Q: What does MACE-MPA-0 (machine-learned potential) give for Cd substituting for Mn in MnAl6 in Cmcm (1 in 6)?
A: The substitution energy is 3.04 eV.

Task: estimate the SOGGA11 result for YAuGa6 in P4/mmm.
Answer: mean density of states in a window of roughly ±0.4 eV centred on EF 0.268 states/eV per atom

Q: What does PBEsol give for a Cd dopant on a Ga site in Cr3GaN in R-3m (1 out of 7)?
A: The mean density of states in a window of roughly ±0.4 eV centred on EF is 1.064 states/eV per atom.

Q: What does HSEsol give for a (10-10)-oriented surface of MgCd2Se3 in P-3m1 (13.7 Å slab)?
A: The calculated band gap is 1.31 eV.

Task: estimate the r²SCAN result for ZrIr3Ge4 in Pm.
Answer: mean density of states in a window of roughly ±0.4 eV centred on EF 0.442 states/eV per atom

Q: What does DSH give for a Ce dopant on a vanadium site in CaV2O5 in Pmmn (1 out of 8) (remark: doubtful)?
A: The calculated widest gap in the density of states around EF is 3.888 eV.

Task: estimate the r²SCAN result for a neutral Pt-on-Pd antisite (next to 2 Fe, 5 Pd and 5 Pt) in Fe2Pt5Pd5 in C2/m (supercell size: 36 atoms).
Answer: mean density of states in a window of roughly ±0.4 eV centred on EF 0.788 states/eV per atom, near-EF spin polarization -15.93 %, total spin moment ms of the cell 30.39 Bohr magnetons and maximum local spin moment 3.556 Bohr magnetons

Task: estimate the PET-OMat-S (machine-learned potential) result for Ga substituting for Co (next to 6 Al and 6 Co) in TiCo2Al2 in R3m (1 in 14).
Answer: substitution energy 0.43 eV

Task: estimate the GW (G₀W₀@r²SCAN) result for a (110)-oriented surface of NaAlSe2 in I-42d (4.7 Å slab).
Answer: calculated lowest direct bandgap 5.552 eV

Task: estimate the PBEsol result for a neutral Pd vacancy (next to 2 In, 8 Pd and 2 W) in WPd6In in P4/mmm (32-atom cell).
Answer: mean density of states in a window of roughly ±0.4 eV centred on EF 0.645 states/eV per atom

Task: estimate the HISS result for ordered In0.6Ga0.4As0.2Sb0.8 in Imm2.
Answer: calculated band gap 0.51 eV

Task: estimate the r²SCAN result for a (100)-oriented surface of Cu2CdGeS4 in I-42m (10.9 Å slab).
Answer: valence band maximum below the vacuum level 6.00 eV